compound  symmetry  method  atomic volume [Å³/atom]
VPtTe4  P2/m, monoclinic  r2SCAN+D3(BJ)  25.8
Fe3Cd2B2  Cmmm  MACE-MPA-0 (machine-learned potential)  12.2
Pt2PbGe2  P6_3/mmc, hexagonal  PET-MAD-S 1.6 (machine-learned potential)  19.8
Zr2AgAuIn4  Amm2, orthorhombic  r²SCAN  20.8